compound; symmetry; system; functional; result
Ba2LiScO4; P4/mmm; biaxially strained by +0.5% in the (001) plane; RPBE; hole effective mass m_h* harmonically averaged over directions 0.991 mₑ
Co2Ni2SiGe; P-6m2; -; GGA-PBE; heat of formation -0.31 eV per atom
CoAg; P-6m2; spins antiparallel between neighbouring (10-11) planes; GGA-PBEsol; "density of states within about 0.4 eV of the Fermi energy 1.542 states/eV per atom; max. atomic spin moment m_s 1.498 μ_B; energy relative to the ferromagnetically initialized state 186.2 meV per Co atom"
NbRu2Al; P4/mmm; under +4.5% shear between [110] and [001]; LDA; "density of states within about 0.2 eV of the Fermi energy 0.320 states/eV per atom; avg. Fermi velocity v_F 4.384 10⁵ m/s; strain energy per atom 9.787 meV/atom; τ 4.926 GPa"
PtCuAl2; P-3m1; -; PET-MAD-S 1.6 (machine-learned potential); heat of formation -0.50 eV per atom
AuCuAl2O4; P-6m2; at 9 GPa; GGA-PBEsol; average volume per atom 10.1 Å3/atom
TlGeBrI2; Cm; -; GW (G₀W₀@PBE); calculated band gap E_g 1.21 eV
Pt2CuAl2; P3m1; in the unit cell of Ni2CuAl2; GGA-PBEsol; density of states within about 0.2 eV of the Fermi energy 0.399 states/eV per atom
TaNb2N3; Cm; -; GGA-PBE; "smallest first-neighbour distance of nitrogen 2.222 Å; distance from N to its farthest first-shell neighbor 2.247 Å"
BaSrNb2O6; Fm-3m; -; LDA; density of states within about 0.2 eV of the Fermi energy 0.239 states/eV per atom
Sc2HfCoB4; C2/m; -; GGA-PBE; max. atomic spin moment m_s 0.000 μ_B
La3C2I; P-3m1; -; GGA-PBEsol; average volume per atom 24.3 Å3/atom